Within r²SCAN, Ca2YRh9 [R-3m, no. 166] is found to have a plasma energy ħω_p of 3.40 eV, an rms Fermi velocity ⟨v_F²⟩^(1/2) of 3.00 ×10⁵ m/s, a product of electrical resistivity ρ and carrier mean free path λ of 14.6 ×10⁻¹⁶ Ω m², a plasma frequency along the direction where it is lowest of 2.16 eV, a highest plasma frequency ω_p in any direction of 3.88 eV and a figure of merit ρλ along the optimal transport axis of 11.9 ×10⁻¹⁶ Ω m².
Within r²SCAN, MgPtGa5 [P4/mmm, no. 123] is found to have a plasma energy ħω_p of 6.62 eV, an rms Fermi velocity ⟨v_F²⟩^(1/2) of 9.77 ×10⁵ m/s, a product of electrical resistivity ρ and carrier mean free path λ of 11.6 ×10⁻¹⁶ Ω m², a plasma frequency along the direction where it is lowest of 6.58 eV, a highest plasma frequency ω_p in any direction of 6.65 eV and a figure of merit ρλ along the optimal transport axis of 11.0 ×10⁻¹⁶ Ω m².
Co2AlGe [P4/mmm, no. 123] was studied in r²SCAN, where its plasma energy ħω_p equals 5.67 eV, its rms Fermi velocity ⟨v_F²⟩^(1/2) equals 7.14 ×10⁵ m/s, its product of electrical resistivity ρ and carrier mean free path λ equals 11.2 ×10⁻¹⁶ Ω m², its plasma frequency along the direction where it is lowest equals 5.20 eV, its highest plasma frequency ω_p in any direction equals 5.90 eV and its figure of merit ρλ along the optimal transport axis equals 10.4 ×10⁻¹⁶ Ω m².
Within r²SCAN, Au3SnBi [P2_1/c, no. 14] is found to have a plasma energy ħω_p of 3.78 eV, an rms Fermi velocity ⟨v_F²⟩^(1/2) of 5.87 ×10⁵ m/s, a product of electrical resistivity ρ and carrier mean free path λ of 21.7 ×10⁻¹⁶ Ω m², a plasma frequency along the direction where it is lowest of 3.52 eV, a highest plasma frequency ω_p in any direction of 4.02 eV and a figure of merit ρλ along the optimal transport axis of 19.3 ×10⁻¹⁶ Ω m².